Compound, System, Method, Remark, Core-level Ta 4f7/2 binding-energy shift (relative to the substrate's own line) [eV]
distorted cubic TaN(100) without adsorbates, "surface Ta atom (bonded to 5 N, and to 2 C of the adsorbate; 0.7 Å below the adsorbate-free surface's top heavy atom) beside intact adsorbed CoCp2, θ = 0.65 nm⁻²", RPBE ΔSCF on r2SCAN+rVV10 geometries, "its lab check passed, but had no case like this; the thin slab distorts; the surface is metastable, as it has a lower form; partly dissociated, with a bond stretched by over 18%; the slab is probably too thin, so it may be 0.4 eV off", -0.12